{"compound": "hexagonal CuAg4In3", "space_group": "P-6m2, #187", "method": "DFT (PBEsol)", "ΔEf [eV/atom]": 0.11}
{"compound": "tetragonal BaRuN", "space_group": "P42/mmc, #131", "method": "MACE-MPA-0 (machine-learned potential)", "ΔEf [eV/atom]": -0.17}
{"compound": "orthorhombic ordered EuRh2As0.5P1.5", "space_group": "Amm2, #38", "method": "DFT (PBEsol)", "ΔEf [eV/atom]": -1.04}
{"compound": "Fe10SiGe", "space_group": "C2/m", "method": "N12", "ΔEf [eV/atom]": -0.24}